First-principles data

TlIn5S6 (P21/m) | r2SCAN | V/N: 25.7 A^3/atom
tetragonal Sn (100) deposited on D022 NbGa3 (101) | r2SCAN+rVV10 | work of interfacial separation: 1.79 J/m^2 | shortest interfacial contact distance: 2.60 Å | Φ(Sn) − Φ(NbGa3): -0.452 eV
orthorhombic BaH2 (001)/cubic Ge (100) stack, fit 3 | r2SCAN+rVV10 with HSE06 band edges | valence band step from Ge to BaH2: -1.90 eV | conduction band step from Ge to BaH2: 1.31 eV
trigonal Te (10-10) deposited on cubic Ar (100) | r2SCAN+rVV10 | work of interfacial separation: 0.119 J/m^2 | shortest interfacial contact distance: 3.91 Å | interfacial dipole: 0.0525 eV
Sn (100)–rock salt-type MgO (001) interface | r2SCAN+rVV10 (remark: this method failed a lab check: a work of adhesion's change between two substrates) | work of separation (WoS): 0.450 J/m^2 | adhesion energy Wad (capped at twice the metal's surface energy): 0.451 J/m^2 | wetting angle: 104 degrees [experimental value: Sn on MgO: work of adhesion = 0.084 J/m² (single crystal, (111) face, 873 K, liquid metal, purified H2, as-received surface, contact angle)]
tetragonal SrGa4 (101)/SnSe (100) (Pnma) stack | r2SCAN+rVV10 with HSE06 band edges (remark: this method failed a lab check: a barrier's change between two metals on one substrate) | ΦBn: -0.0887 eV | ΦBp: 1.07 eV
tetragonal BaO2 (001) deposited on chalcopyrite MgGeAs2 (001) | r2SCAN+rVV10 | work of interfacial separation: 0.960 J/m^2 | shortest interfacial contact distance: 1.77 Å | interfacial dipole: -0.557 eV
bcc K (100) deposited on hexagonal ZnO (10-10) | r2SCAN+rVV10 (remark: this method failed a lab check: work of separation) | work of interfacial separation: 0.845 J/m^2